Computed values

amorphous InGaZnO4 (a-InGaZnO4), O atom (bonded to 2 Ga and 1 Zn; 3.16 Å from the defect) at an O vacancy (charge +2; the missing O was bonded to 1 Ga and 2 Zn; nearest metals Zn at 2.6 Å, Zn at 2.8 Å, Zn at 2.9 Å, Ga at 2.9 Å and Ga at 3.5 Å)
functional: LAK on r²SCAN geometries
remark: such values missed their lab check; a learned potential made the glass
¹⁷O quadrupolar coupling constant C_Q: 5.58 MHz